DFT results

[ωB97M-V with measured sublimation enthalpies] reaction Ir(EtCp)(cod)(g) + 27/8 HCHO(g) → Ir(s) + 21/8 cyclo[C(CHCH3)CHCHCHCH](g) + 27/8 H2O(g), cod: 1,5-cyclooctadiene (remark: this method missed its lab check): ΔH_r at 298 K = -1.13 eV
[ωB97M-V with measured sublimation enthalpies] the reaction 3 MoO2Br2(g) + 4 CO(g) → Mo(s) + 2 MoOBr3(g) + 4 CO2(g) (remark: this method missed its lab check): ΔH_r at 298 K = -3.58 eV
[ωB97M(2) with measured sublimation enthalpies] the reaction Rh(C2H4)2(acac)(g) + 19/2 O3(g) → Rh(s) + 2 C2H4(g) + 3 CO2(g) + 2 CO(g) + 19/2 O2(g) + 7/2 H2O(g), acac: acetylacetonate (remark: the same calculation in ωB97M-V missed its lab check): ΔH_r at 298 K = -36.58 eV
[CCSD(T) with measured sublimation enthalpies] the reaction RuH2(PF3)4(g) + 4 N2O(g) → Ru(s) + 4 POF3(g) + H2(g) + 4 N2(g): ΔH_r at 298 K = -13.73 eV